Computed values

r2SCAN meta-GGA run on Co3In16Zr4 [P4/mmm] finished: optical reflectivity R at 450 nm = 54 %, optical reflectivity R at 550 nm = 52 %, optical reflectivity R at 633 nm = 52 %, optical reflectivity R at 650 nm = 53 %
r2SCAN meta-GGA run on full-Heusler AlIr2Mn finished: ε2 at 0.5 eV excluding the intraband (Drude) term = 24, ε2 at 0.75 eV excluding the intraband (Drude) term = 20, ε2 at 1 eV excluding the intraband (Drude) term = 15, ε2 at 1.25 eV excluding the intraband (Drude) term = 18, ε2 at 1.5 eV excluding the intraband (Drude) term = 18, ε2 at 2 eV excluding the intraband (Drude) term = 21